| Compound | Space group | Case | Method | Remark | Result |
|---|---|---|---|---|---|
| Sc₂S₃ | P3̄m1 | - | rMS-RPBEl | - | hole mass (harmonic mean over directions) 0.928 m_e |
| Pb3O4 | Pbam | - | mTASK | - | hole mass (harmonic mean over directions) 0.555 m_e |
| Cs₂YbBrCl₃ | Immm | - | DFT (PBEsol) | doubtful | hole mass (harmonic mean over directions) 8.251 m_e |
| Mg2Al2Se3Te2 | P-3m1 | sheet, 1 layer | GAM | - | hole mass (harmonic mean over directions) 0.517 m_e |
| BaSbO₃ | C2/m | - | r2SCAN meta-GGA | doubtful | hole mass (harmonic mean over directions) 0.604 m_e |
| Mg5SSe4 | Immm | - | HLE17 | - | hole mass (harmonic mean over directions) 0.691 m_e |
| ScSeCl | Pmmn | sheet, 3 layers | DFT-LDA | - | hole mass (harmonic mean over directions) 0.326 m_e |
| fluorite-type MgF2 | Fm-3m | - | HSE06 hybrid DFT | - | hole mass (harmonic mean over directions) 1.887 m_e |
| CaAlAsO | P6₃mc | - | r2SCAN+D3(BJ) | - | hole mass (harmonic mean over directions) 0.346 m_e |
| Zn₂Sn₂GeO₈ | C2/m | - | AM05 | doubtful | hole mass (harmonic mean over directions) 3.711 m_e |
| CsIBr | Cm | - | r2SCAN+D3(BJ)-ATM+SOC | doubtful | hole mass (harmonic mean over directions) 0.898 m_e |
| RhBr₃ | C2/m | nanosheet, 2-layer | rVV10 | doubtful | hole mass (harmonic mean over directions) 1.748 m_e |
| Ba₂LuScAu₂Te₆ | C2/m | - | r2SCAN meta-GGA | - | hole mass (harmonic mean over directions) 0.304 m_e; highest zone-centre vibration of the computed cell 197.7 cm⁻¹ |
| BeCu2GeS4 | C2 | - | MS2 | - | hole mass (harmonic mean over directions) 0.562 m_e |
| SnPtS2Se2 | C2/m | - | rSCAN | - | hole mass (harmonic mean over directions) 0.567 m_e; median energy of the optical transitions 3.724 eV |
| Mg₂Sn₂GeO₈ | C2 | - | HSE12s | doubtful | hole mass (harmonic mean over directions) 2.668 m_e |
| AuAlS2 | C2/c | - | rev-vdW-DF2 | - | hole mass (harmonic mean over directions) 0.446 m_e |
| TeSe2 | C2/m | sheet, 4 layers | DFT-LDA | - | hole mass (harmonic mean over directions) 0.240 m_e |
| WMoSSe₃ | P2/m | nanosheet, 2-layer | HISS | doubtful | hole mass (harmonic mean over directions) 1.368 m_e |
| BeCd₄Se₄S | I4̄ | - | DFT (PBEsol) | - | hole mass (harmonic mean over directions) 0.243 m_e; shear modulus (Hill average) 20.59 GPa; Young's modulus (Hill average) 55.27 GPa; elastic constant C11 79.99 GPa; elastic constant C12 43.85 GPa; elastic constant C13 50.46 GPa |
| SnO2 | I41/amd | - | r2SCAN meta-GGA | doubtful | hole mass (harmonic mean over directions) 3.175 m_e |
| IrAsTe | Pca21 | - | r2SCAN+D3(BJ) | - | hole mass (harmonic mean over directions) 0.341 m_e |
| Ag₄SiSe₄ | Cm | - | r2SCAN+D3(BJ) | - | hole mass (harmonic mean over directions) 1.492 m_e |
| Y3In3Se2S4 | P1 | - | vdW-DF3-opt2 | - | hole mass (harmonic mean over directions) 0.307 m_e; energy of mixing from YInSe2 and YInS2 in the R3m structure 2.046 meV/atom |
| Ag₂Ga₂SSe₃ | C2 | - | WC | - | hole mass (harmonic mean over directions) 0.220 m_e |
| In3GaSe4 | Cm | sheet, 1 layer | r2SCAN+D3(BJ) | doubtful | hole mass (harmonic mean over directions) 5.425 m_e |
| HfPt4S4Se6 | Cm | sheet, 1 layer | r2SCAN+D3(BJ) | - | hole mass (harmonic mean over directions) 0.260 m_e |
| Ga3Al2As3Sb2 | Cm | - | DFT (PBEsol) | - | hole mass (harmonic mean over directions) 0.108 m_e; shear modulus (Hill average) 36.31 GPa; Young's modulus (Hill average) 91.24 GPa; Poisson's ratio (Hill average) 0.257; Vickers hardness (empirical estimate) 5.482 GPa |
| Cd₃Zn₂SeTe₄ | I4̄m2 | - | r2SCAN meta-GGA | - | hole mass (harmonic mean over directions) 0.226 m_e |
| NaPSe₃ | P1̄ | - | DFT (PBEsol) | doubtful | hole mass (harmonic mean over directions) 0.541 m_e |
| ThZr2O6 | C2/m | - | r2SCAN+D3(BJ)-ATM | doubtful | hole mass (harmonic mean over directions) 1.286 m_e |
| BaCaZnBi₂ | Cmc2₁ | - | r2SCAN meta-GGA | - | hole mass (harmonic mean over directions) 0.197 m_e |